DFT results

With r²SCAN, we obtain for neutral Vac_Zr in tetragonal ZrTi₂N₃ in I4/mmm (30-atom cell) a mean outward shift of the defect site's first shell of neighbours of 0.082 Å and a largest shift of a host atom of 0.143 Å.

With r²SCAN, we obtain for neutral Va_V (site 2 of 3) in orthorhombic V₃Rh₅ in Amm2 (32-atom cell) a mean outward shift of the defect site's first shell of neighbours of -0.032 Å and a largest shift of a host atom of 0.103 Å.

Calculations on neutral Vac_Sc (13-fold site) in tetragonal Sc₄NiIn₃ in P4/mmm (32-atom cell) with r²SCAN yield a mean outward shift of the defect site's first shell of neighbours of 0.011 Å and a largest shift of a host atom of 0.822 Å.

Calculations on neutral Al_Au (site 3 of 5) in tetragonal Au₁₄AgAl in P4/mmm (32-atom cell) with r²SCAN yield a mean outward shift of the defect site's first shell of neighbours of -0.046 Å and a largest shift of a host atom of 0.107 Å.

With r²SCAN, we obtain for neutral Vac_Hf (site 1 of 4) in orthorhombic Hf₆Zr₂CN₇ in Pmmm (32-atom cell) a mean outward shift of the defect site's first shell of neighbours of 0.089 Å and a largest shift of a host atom of 0.101 Å.

With r²SCAN, we obtain for a neutral Pd-on-In antisite in SrPd4In in F-43m (24-atom cell) a mean outward shift of the defect site's first shell of neighbours of -0.006 Å and a largest shift of a host atom of 0.140 Å.

With r²SCAN, we obtain for neutral Pd_Zr in trigonal ZrPdAs in P31m (27-atom cell) a mean outward shift of the defect site's first shell of neighbours of 0.010 Å and a largest shift of a host atom of 0.072 Å.

Calculations on neutral Vac_Cr in hexagonal CrB₂ in P6₃/mmc (48-atom cell) with r²SCAN yield a mean outward shift of the defect site's first shell of neighbours of -0.029 Å and a largest shift of a host atom of 0.070 Å.